Ba5Sr2Au2 in P-3m1, (11-20) surface, 8.9 Å film; r²SCAN; mean distance to the nearest neighbour: 3.676 Å; distance between the film's outermost nuclei: 7.053 Å; shortest distance between two atoms: 3.189 Å